Simulation summary

Calculations on La4NiAl3O12 [I4/mmm] with r2SCAN+U yield a total magnetic moment per atom of 0.00 μ_B/atom.
Calculations on VRh8 [I4/mmm] with DFT-r2SCAN yield a total magnetic moment per atom of 0.00 μ_B/atom.
With r2SCAN+U, we obtain for Ac3WO7 [Cmcm] a total magnetic moment per atom of 0.00 μ_B/atom.
Calculations on Cu2LiF4 [P21/m] with DFT-r2SCAN yield a total magnetic moment per atom of 0.00 μ_B/atom.
With r2SCAN+U, we obtain for potassium nickel trichloride [P63/mmc] a total magnetic moment per atom of 0.00 μ_B/atom.
Calculations on NbCrI6 [Cm] with r2SCAN+U+rVV10 yield a total magnetic moment per atom of 0.00 μ_B/atom.
With r2SCAN+U+rVV10, we obtain for cesium copper tribromide [C2221] a total magnetic moment per atom of 0.00 μ_B/atom.
With r2SCAN+rVV10, we obtain for tantalum disulfide [Fmm2] a total magnetic moment per atom of 0.23 μ_B/atom.
With DFT-r2SCAN, we obtain for Zn4Rh5Fe [P4/mmm] a total magnetic moment per atom of 0.47 μ_B/atom.
Calculations on monoclinic strontium iron tungstate with r2SCAN+U yield a total magnetic moment per atom of 0.00 μ_B/atom.
With r2SCAN+rVV10, we obtain for C8H16Cl2O4Pu [P-1] a total magnetic moment per atom of 0.06 μ_B/atom.
With DFT-r2SCAN, we obtain for MnVSrP2 [I-4m2] a total magnetic moment per atom of 0.40 μ_B/atom.
Calculations on Ti2ScNa3Se6 [C2/m] with DFT-r2SCAN yield a total magnetic moment per atom of 0.00 μ_B/atom.
With DFT-r2SCAN, we obtain for Zn17TiZr [R3m] a total magnetic moment per atom of 0.00 μ_B/atom.
Calculations on PuPaK2O6 [P4/mmm] with r2SCAN+U yield a total magnetic moment per atom of 0.00 μ_B/atom.
Calculations on CuRh2Cr [P4/mmm] with DFT-r2SCAN yield a total magnetic moment per atom of 0.00 μ_B/atom.
With DFT-r2SCAN, we obtain for Ga2PtNiTi2 [P-6m2] a total magnetic moment per atom of 0.00 μ_B/atom.
With r2SCAN+U, we obtain for NpPbLi2Cl8 [P-1] a total magnetic moment per atom of 0.25 μ_B/atom.
With DFT-r2SCAN, we obtain for MnTiB [P-62m] a total magnetic moment per atom of 0.54 μ_B/atom.
With r2SCAN+U+rVV10, we obtain for CsCo2RhCl8 [R-3] a total magnetic moment per atom of 0.50 μ_B/atom.
With r2SCAN+U, we obtain for CoBaTeO5 [C2/c] a total magnetic moment per atom of 0.00 μ_B/atom.
With DFT-r2SCAN, we obtain for GaVTa [Imma] a total magnetic moment per atom of 0.00 μ_B/atom.
With r2SCAN+rVV10, we obtain for Ca2EuBi2 [P-3m1] a total magnetic moment per atom of 0.00 μ_B/atom.
With r2SCAN+U, we obtain for lanthanum ferrite perovskite [Pnma] a total magnetic moment per atom of 0.00 μ_B/atom. In the lab, LaFeO3 (Pnma) shows a saturation moment per atom of 0.0088 μB (orthorhombic perovskite, single crystal, in a saturating field, weak ferromagnetic moment of canted antiferromagnet, bulk).